Within r2SCAN+rVV10, (001)-oriented tetragonal P4mm BaTiO3 sandwiched between SrO-terminated SrRuO3(001) (bottom) and Al(001) (top), with the electrodes shorted (17 cation planes with TiO2 terminal layers, cubic perovskite SrRuO3 plus fcc Al taking the film's in-plane lattice constant, abrupt single-domain, negative polarization bound charge at the top interface) (remark: not checked against measurements; an electrode reconstructed; sensitive to spin; carriers spilled into the film in r2SCAN+rVV10, so barriers and fields reflect a pinned band edge, not the interface) is found to have an electric displacement field in the film's middle of 38.2 μC/cm².

Within r2SCAN+rVV10, the short-circuited RuAl(001)/wz-Zn0.67Mg0.33O(0001)/RuAl(001) heterostructure with each electrode terminated by its Al plane (thickness 8 cation layers, zigzag-chain ordering of the minority cation, RuAl in the CsCl structure strained to the film's in-plane lattice, single domain, abrupt interfaces) (remark: not checked against measurements; the electrode is strained by up to 5.9%; sensitive to the k-mesh; carriers spilled into the film in r2SCAN+rVV10, so barriers and fields reflect a pinned band edge, not the interface) is found to have an electric displacement field in the film's middle of 81.2 μC/cm².